compound; case; method; remark; Δ_rG(25 °C) [kJ mol⁻¹]
reaction Br₂ + Ge(OH)₂(SiH₃)₂ → GeBr(OH)₂(SiH₃) + SiH₃Br in aqueous solution; solutes in molecular (undissociated) form, 1 M in pure water, implicit solvation only; r2SCAN-D4/SMD//B3LYP-D4; checked against only a few measurements; -274.1